Computed values

rigid-ion Morse (force field) predicts that SnGeO4 (1 0 0) (No. 113) (thickness t = 4.7 Å) has a specific surface energy of 1.91 J m⁻².